Ni substituting for Co (6-fold site) in Hf4Co7Ge6 (Im-3m) (14.3% Ni) was studied in HISS, where its average DOS within approximately ±0.4 eV of the Fermi level equals 0.388 states/eV per atom.
A neutral Sb vacancy (8-fold site) in LaCoSb2 (P4/nmm) (32-atom cell) was studied in DFT-PBEsol, where its average DOS within approximately ±0.4 eV of the Fermi level equals 0.668 states/eV per atom, its electron spin polarization in an energy window around E_F equals -3.94 %, its M_tot per cell equals 6.159 μB and its largest single-site spin moment (m_max) equals 0.821 μB.
Within DFT-r2SCAN, a neutral iridium vacancy defect in V6IrGe (Pm-3) (32-atom cell) is found to have an average DOS within approximately ±0.4 eV of the Fermi level of 1.045 states/eV per atom.
Within N12, a neutral lanthanum self-interstitial in LaZr2Ga2 (I4/mmm) (25-atom cell) is found to have an average DOS within approximately ±0.4 eV of the Fermi level of 0.990 states/eV per atom.
Within DFT-r2SCAN, a neutral titanium vacancy defect (3-fold site) in Ti4SnN2O (P-6m2) (32-atom cell) is found to have an average DOS within approximately ±0.4 eV of the Fermi level of 0.484 states/eV per atom.
CoNiSi (Pnma) was studied in DFT-HSE06, where its average DOS within approximately ±0.4 eV of the Fermi level equals 0.520 states/eV per atom.
Within DFT-PBEsol, a manganese dopant on a platinum site (site 1 of 4) in NbPt3 (P21/m) (4.17% Mn) is found to have an average DOS within approximately ±0.4 eV of the Fermi level of 0.539 states/eV per atom, an electron spin polarization in an energy window around E_F of -7.81 %, a M_tot per cell of 3.217 μB and a largest single-site spin moment (m_max) of 3.192 μB.
Within r2SCAN+rVV10, Ti substituting for Zr in ZrCoSi (Pnma) (1 in 8) is found to have an average DOS within approximately ±0.4 eV of the Fermi level of 0.657 states/eV per atom.
An indium dopant on a magnesium site in BaMgPdZn (R3m) (1 in 8) was studied in r2SCAN+D3(BJ), where its average DOS within approximately ±0.4 eV of the Fermi level equals 0.529 states/eV per atom.
Co3Ni (P-6m2) was studied in DFT-r2SCAN, where its average DOS within approximately ±0.4 eV of the Fermi level equals 0.789 states/eV per atom, its electron spin polarization in an energy window around E_F equals -67.65 % and its largest single-site spin moment (m_max) equals 1.806 μB.
Sn substituting for Si in Ti8Si2C3N3 (P-3m1) (25% Sn) was studied in rev-vdW-DF2, where its average DOS within approximately ±0.4 eV of the Fermi level equals 0.346 states/eV per atom.
Au substituting for Cu in CaMgCu (P4/nmm) (25% Au) was studied in DFT-r2SCAN, where its average DOS within approximately ±0.4 eV of the Fermi level equals 0.522 states/eV per atom.
Within DFT (LDA), a neutral copper vacancy defect (6-fold site) in CaCu7O12 (Im-3) (40-atom cell) is found to have an average DOS within approximately ±0.4 eV of the Fermi level of 0.693 states/eV per atom.
Within r2SCAN+SOC, ScAlGe (P4/nmm) is found to have an average DOS within approximately ±0.4 eV of the Fermi level of 0.468 states/eV per atom.
A germanium dopant on an indium site in Rh3In (I4/mmm) (1 in 8) was studied in DFT-r2SCAN, where its average DOS within approximately ±0.4 eV of the Fermi level equals 0.964 states/eV per atom.
Within DFT-r2SCAN, an aluminum dopant on an iron site in FeIr4 (C2/m) (1 in 6) is found to have an average DOS within approximately ±0.4 eV of the Fermi level of 0.747 states/eV per atom, an electron spin polarization in an energy window around E_F of 1.27 %, a M_tot per cell of 3.572 μB and a largest single-site spin moment (m_max) of 3.234 μB.